Calculated properties

We ran r2SCAN+D3(BJ) on TiSnS$_{4}$ (titanium tin sulfide) [P-3m1] and found that its calculated largest gap near E$_{F}$ is 0.558 eV and its calculated electronic gap between occupied and empty levels is 0.558 eV.

When the (100) surface of RuIr2Co [I4/mmm] (7.5 Å film) is calculated with r2SCAN, the electronic density of states near the Fermi level (within about 0.2 eV) is 1.083 states/eV per atom, the near-E$_{F}$ spin polarization is -8.07 % and the maximum spin magnetic moment on a single atom is 2.087 μ_B.

We ran PBEsol on a (010) film of Tl4InI5 (about 10 Å thick, with Na for the outermost In) and found that its E$_{vac}$ − E$_{CBM}$ is 3.06 eV.

When the (110) facet of BaCu$_{4}$P$_{2}$ (barium copper phosphide) [C2/m] (3.8 Å slab) is calculated with MS0, the electronic density of states near the Fermi level (within about 0.2 eV) is 0.230 states/eV per atom.

We ran WC on Sc$_{6}$MnZnN$_{2}$ (scandium manganese zinc nitride) [R32] and found that its magnetic moment per atom is 0.33 μB/atom.

When a $\mathrm{In_{Pb}}$ center (site 1 of 6) in Pb$_{6}$SSe$_{2}$Te$_{3}$ [P3m1] (1 out of 18) is calculated with r2SCANh (remark: doubtful), the calculated largest gap near E$_{F}$ is 0.364 eV.

We ran r2SCAN on a $\mathrm{Cu_{Pd}}^{×}$ center in V-Pd-Cu compound V$_{3}$PdCu [I4mm] (25-atom host supercell) and found that its electronic density of states near the Fermi level (within about 0.4 eV) is 0.852 states/eV per atom.

We ran r2SCAN on ordered Mg$_{0.5}$Zn$_{0.5}$Sc (110) [Fm-3m] (4.8 Å slab) and found that its surface energy σ is 1.16 J m-2.

We ran PET-OMat-S (machine-learned potential) on a $\mathrm{V_{Hf}}^{×}$ center in Hf-Ni-Al compound HfNiAl [P-62m] (27 atoms per supercell, pure elements as reference) and found that its energy of formation is 3.01 eV.

We ran r2SCAN on Sb substituting for Sn in SnSiTe3 [P-1] (1 in 6) and found that its calculated electronic gap between occupied and empty levels is 0.000 eV.

When a $\mathrm{Ga_{B}}$ center in CaB$_{2}$SiO$_{6}$ [R-3] (dopant: Ga, 25%) is calculated with r2SCAN+D4, the calculated largest gap near E$_{F}$ is 4.951 eV and the calculated electronic gap between occupied and empty levels is 4.951 eV.

We ran B3LYP+SOC on Li4Ga4S4TeSe3 [P1] (remark: doubtful: it includes the strain energy of another functional's geometry) and found that its mixing energy relative to LiGaSTe and LiGaSSe in the Cc structure is 5.563 meV per atom.